According to r2SCAN, Pt$_{2}$Ru$_{3}$V$_{3}$ (space group Pmmm, no. 47) has a plasma frequency ω$_{p}$ of 4.86 eV, a square root of the mean-square Fermi velocity of 4.61 ×10⁵ m/s, a ρλ of 10.2 ×10⁻¹⁶ Ω m², a lowest Drude plasma frequency of 4.02 eV, an ω$_{p}$,max of 5.28 eV and an electrical resistivity times electron mean free path (ρ·λ) for transport along the best axis of 8.77 ×10⁻¹⁶ Ω m².